First-principles data

With r2SCAN+rVV10, we obtain for the reaction O-SiH2(NEt2)* + O3 → O-SiH2(NEtCHMe-OOOH)* (oxidant's insertion; following O-H* + SiH2(NEt2)2 → O-SiH2(NEt2)* + HNEt2; the grafted Si is bonded to one O of the surface) on α-cristobalite SiO₂(101) with 4.9 Q3 silanols (single Si-OH) per nm² (lateral cell area of 1.63 nm²) (remark: an electron probably moves on adsorption; the surface has already gained unpaired spins) a ΔZPE_ads before reaction of -0.01 eV.